First-principles data

When the reaction SiH2SiH2* → 2 SiH2* on Si-terminated ZrSi2(021) (axes c < a < b) is calculated with harmonic transition-state theory on r²SCAN+rVV10//rev-vdW-DF2 (remark: the same calculation in rev-vdW-DF2 missed its lab check on barriers; a much lower path may exist), the log10(kf/s⁻¹) at 200 °C is -5.6, the log10(kf/s⁻¹) at 300 °C is -2.3, the log10(kf/s⁻¹) at 400 °C is 0.0 and the log10 of the reverse rate coefficient in s⁻¹ per surface site at 300 °C, for unit coverages of the reacting species is -0.7.
When the first transition state for Si-N bond cleavage in the silicon nitride cluster model SiF₃-NHSiH₃ by H₃PO₄ in water (1 further explicit water, etchant at 1 mol/L, associative path; at this point: Si-O forms) is calculated with B3LYP-D4/C-PCM, the interatomic distance r(Si-N) for the bond to the departing group is 1.692 Å, the modulus of the imaginary frequency ωi is 65 1/cm, the Si···O distance for the bond being formed is 2.375 Å and the bond angle between the attacking and departing groups is 81 degrees.
We ran HISS on a copper-for-zinc substitution in wurtzite ZnO (space group No. 186) (net spin moment: 2 μB for charge +1, 1 μB for charge 0) (remark: such values missed their lab check) and found that its Eem^vert (e⁻ capture, initial q = +1) is 2.32 eV and its vertical absorption energy for exciting a valence band electron to the defect at charge +1 is 1.15 eV.
When an O atom (bonded to 3 Ga; 3.23 Å from the defect) (the lower in coupling of 2 such) at interstitial H (charge -1; as a hydroxyl; nearest metals Ga at 2.4 Å, Ga at 2.6 Å, Ga at 2.6 Å, Ga at 2.7 Å and Ga at 2.8 Å) in Ga₂O₃ in the amorphous state is calculated with DFT (r2SCAN) (remark: such values missed their lab check; a learned potential made the glass; metals trap two of the electrons; includes a lasting rearrangement of the glass), the ¹⁷O quadrupolar coupling constant C_Q is 5.98 MHz and the electric-field-gradient (EFG) asymmetry η is 0.48.
When wz-ZnS with a cation-site Ca concentration of 25% (zero external stress, random alloy modelled by one Zn₃₆Ca₁₂S₄₈ SQS, no domain walls) is calculated with hybrid DFT (HSE06) (remark: not checked against measurements), the elastic stiffness C11 is 85 GPa, the elastic stiffness C12 is 47 GPa, the elastic stiffness C13 is 42 GPa, the elastic stiffness C33 is 73 GPa and the elastic stiffness C44 is 20 GPa.
We ran rev-vdW-DF2//r²SCAN+rVV10 on the removal of one surface atom as GeF2(g) on Ge(100)-(2×1), with one H on each dimer atom, after replacing 6.3 H per nm² by F (1.28 nm² cell) (remark: not checked against measurements; an upper bound) and found that its energy of removal at the most favourable site found, using surface ligands where any are needed is 1.84 eV.
When a surface In atom (bonded to 5 O, and to O of the adsorbate; 0.9 Å below the adsorbate-free surface's top heavy atom) beside intact adsorbed acetic acid on bare bixbyite In2O3(111) (coverage 0.56 per nm²) is calculated with r²SCAN on r²SCAN+rVV10 geometries (remark: at best metastable, as a reacted form is lower), the atoms-in-molecules (AIM) charge on In in the ground state is 1.93 e and the final-state partial charge on In from Bader analysis, including the charge of the core hole is 2.37 e.
We ran r²SCAN+rVV10//rev-vdW-DF2 on an adlayer of NH3 on Al-terminated D023-ZrAl3(110) (1.47 nm² cell) (remark: not checked against measurements) and found that its integral adsorption energy per adsorbate at 0.7 nm⁻² (negative if bound) is -1.02 eV, its integral adsorption energy per adsorbate at 2.7 nm⁻² (negative if bound) is -0.86 eV, its integral adsorption energy per adsorbate at 4.1 nm⁻² (negative if bound) is -0.75 eV, its integral adsorption energy per adsorbate at 5.4 nm⁻² (negative if bound) is -0.61 eV and its integral adsorption energy per adsorbate at 6.1 nm⁻² (negative if bound) is -0.56 eV.